DFT-r2SCAN run on TbNbRu₂ (Fm3̄m) finished: ΔE_f = -0.31 eV per atom
DFT-r2SCAN run on PaAs2 (P4/nmm) finished: ΔE_f = -1.06 eV per atom
DFT-r2SCAN run on Y₂ScSi₂ (P4/mbm) finished: ΔE_f = -0.83 eV per atom
DFT-r2SCAN run on YSiH (Cmcm) finished: ΔE_f = -0.78 eV per atom
DFT-PBEsol run on Zr₇Zn (P6̄m2) finished: ΔE_f = -0.01 eV per atom
DFT-r2SCAN run on Hg₃RhSe₂F₅ (Cm) finished: ΔE_f = -1.24 eV per atom
DFT-PBEsol run on NH₄LiCl₂ (Pna2₁) finished: ΔE_f = -0.99 eV per atom
r2SCAN+rVV10 run on PtZrSe₄ (R3̄m) finished: ΔE_f = -0.99 eV per atom